{"compound": "Li4Zn(CN2)C", "space_group": "P-6m2", "system": "element: C", "method": "r2SCAN", "mean screening shift of C 1s [eV]": -0.48}